First-principles data

GeV3O9 in Cc, (010) surface | r2SCAN+U (remark: with the H2O split) | ΔE_ads(H2O) at a metal/metalloid cation site: -2.03 eV | CO adsorption energy minus H2O adsorption energy on a metal/metalloid cation: 1.10 eV
cubic Mo3Zn2N in P4132, cubic, (310) slab | r²SCAN | work function: 4.46 eV
orthorhombic Ti4CuN2 in Cmcm, orthorhombic, (001) slab | r²SCAN | surface energy γ: 2.44 J/m2
tetragonal ThAsSe in P4/nmm, tetragonal | r²SCAN | magnetization M: 0.00 μB per atom
monoclinic Ca2GaSnN in P21/m, monoclinic, (11-2) slab | r²SCAN | surface energy γ: 0.61 J/m2
hexagonal Zr5SiSb3 in P63/mcm, hexagonal, (10-10) slab | r2SCAN+rVV10 | surface energy γ: 1.43 J/m2
GaTeI in Pnma | r2SCAN+rVV10 | B_0: 19 GPa
monoclinic ZrSnO4 in P2/c, monoclinic | r2SCAN0 | calculated min. direct gap: 6.78 eV | mass density: 6.34 g/cm^3 | signed distance to the hull of all other phases (positive above): 41 meV/atom
tetragonal Nb2WB2 in P4/mbm, tetragonal | r²SCAN | B_0: 286 GPa
tetragonal Th2Hg in I4/mcm, tetragonal, (211) slab | r²SCAN (remark: on (211), with the saddle 0.25 eV below the gas) | activation barrier E_a for dissociative adsorption of NH3(g) calculated with the r2SCAN functional: 0.00 eV
Al2GeS in I-42d, S vacancy | the study of a defect (r2SCAN, against HSE06's band edges) | mid-gap defect formation energy in the most favourable chemical-potential limit: 2.11 eV
cubic HgCd3Se4 in P-43m, cubic | HSE | calculated min. direct gap: 1.06 eV
tetragonal MnTh4O4Se5 in I4/mmm, tetragonal | r²SCAN | largest atomic magnetic moment: 4.33 Bohr magnetons | saturation magnetization: 0.00 T | energy of the lowest non-ferromagnetic order relative to the ferromagnetic state: -19 meV per magnetic atom
monoclinic Sr2SiS4 in P21/m, monoclinic, (10-1) slab | DD-RSH-CAM, as a correction to r2SCAN (remark: about 0.7 eV more on a face of like energy) | electron affinity (EA) from the DD-RSH-CAM hybrid functional: 0.73 eV | DD-RSH-CAM ionization energy (IE) of the lowest-energy facet: 5.52 eV
orthorhombic NaAuTe in Cmcm, orthorhombic, no spin | r2SCAN+rVV10 | E_form: -0.55 eV atom⁻¹
Cu2ZnSnS4 in Pc, (010) surface | HSE06, as a correction to r2SCAN+rVV10 | ionisation energy (IE) of the most stable crystal face calculated with HSE06: 5.76 eV | E_vac − E_C (HSE06): 4.39 eV [measured: Cu2ZnSnS4 (I-4): ionisation energy 5.28 eV (single crystal, XPS)]
LaGeBO5 in P31 | QSGW with the vertex | QP energy gap at the vertex-corrected QSGW level: 8.34 eV | minimum vertical gap E_g,dir at the vertex-corrected QSGW level: 8.38 eV
tetragonal U2NiSb4 in P-4m2, tetragonal | r2SCAN+rVV10 | largest atomic magnetic moment: 2.34 Bohr magnetons | saturation magnetization: 0.00 T | abs(P(E_F)): 0.00 % | energy of the lowest non-ferromagnetic order relative to the ferromagnetic state: -63 meV per magnetic atom
tetragonal YUPd6 in P4/mmm, tetragonal, (001) slab | r²SCAN | surface energy γ: 1.60 J/m2
tetragonal CdZnSi2P4 in I-4, tetragonal, bromine interstitial (Br_i) | the study of a defect (r2SCAN, against HSE06's band edges) | mid-gap defect formation energy in the most favourable chemical-potential limit: 4.04 eV | interstitial formation energy at mid-gap (elemental reference): 2.78 eV
K2Sr(SeO4)2 in R-3m, (0001) surface, against: water | r2SCAN+rVV10 (remark: the crystal distorts in a learned potential) | semilocal ionisation potential IP = E_vac − E_V: 5.63 eV | semilocal electron affinity χ = E_vac − E_C: 0.88 eV
tetragonal In2TeSe2 in I41md, tetragonal | HSEsol | volume: 34.0 A^3/atom
Ba8Sr7CaTi16O48 in I4/mmm | r2SCANh | calculated energy band gap: 3.06 eV
hexagonal Ca3SbBO3 in P63/mmc, hexagonal, start: r²SCAN | GW (G0W0 from r2SCAN) | calculated energy band gap: 3.64 eV